First-principles data

Cl4 F6 Rh1 (P2_1/c, monoclinic); r²SCAN+rVV10; formation energy -1.05 eV/atom